Calculated properties

| formula | symmetry | case | method | static electronic refractive index (DFT+DMFT) |
|---|---|---|---|---|
| nickel(III) oxide (Ni2O3) | R-3 | double counting: following, bands: r2scan, kelvin: 600, wavelength: 633 | r²SCAN+DMFT at 600 K with a U on the anions, paramagnetic, at long wavelengths | 3.11 |
| Mn2NiHgO6 | C2/m | - | r²SCAN+DMFT at 600 K with no U on the anions, paramagnetic, at long wavelengths | 2.25 |
| NiVP2O8 | P2_1/m | - | r²SCAN+DMFT at 600 K with no U on the anions, paramagnetic, at long wavelengths | 2.02 |
| VNi2Cu3O6 | C2/m | double counting: following, bands: r2scan, kelvin: 600, wavelength: 633 | r²SCAN+DMFT at 600 K with no U on the anions, paramagnetic, at long wavelengths | 2.78 |
| CrTiTaO6 | P42nm | - | r²SCAN+DMFT at 600 K with no U on the anions, paramagnetic, at long wavelengths | 2.34 |
| MnCuO2 | C2/m | double counting: following, bands: pbesol, kelvin: 600, wavelength: 633 | PBEsol+DMFT at 600 K with no U on the anions, paramagnetic, at long wavelengths | 2.77 |
| VPbO3 | Imma | - | r²SCAN+DMFT at 600 K with no U on the anions, paramagnetic, at long wavelengths | 2.61 |